Computed values

Calculations on Au on Si's site next to interstitial F in diamond cubic Si (Fd-3m) (charge +1, spin 1/2, about Cs symmetry, nucleus: Si with 4 Si at 2.34 to 2.36 Å, 5.79 Å from the atom with the most spin) with HSE06 hybrid DFT (remark: the isotropic part lacks core polarization) yield a ²⁹Si isotropic hyperfine coupling constant of -13.1 MHz and an anisotropic ²⁹Si hyperfine constant b (A∥ = a + 2b) of -2.15 MHz.